DFT results

GaIn2Mg6 (C2/m, no. 12) | DFT (r2SCAN) | mean Bader basin volume (Mg) 9.9 Å³ | mean Bader basin volume (In) 48.7 Å³ | mean Bader basin volume (Ga) 40.5 Å³
CrPO4 (chromium orthophosphate) (Pnma, no. 62) | r2SCAN+U | mean Bader basin volume (Cr) 8.0 Å³ | mean Bader basin volume (P) 2.8 Å³ | mean Bader basin volume (O) 13.1 Å³
GaSbO3 (R-3) | r2SCAN+rVV10 | mean Bader basin volume (Ga) 6.7 Å³ | mean Bader basin volume (Sb) 24.3 Å³ | mean Bader basin volume (O) 13.8 Å³
Al2GaNiRh2Ti3 (Amm2, no. 38) | DFT (r2SCAN) | mean Bader basin volume (Ti) 10.1 Å³ | mean Bader basin volume (Ni) 20.7 Å³ | mean Bader basin volume (Rh) 23.8 Å³ | mean Bader basin volume (Ga) 15.3 Å³ | mean Bader basin volume (Al) 8.6 Å³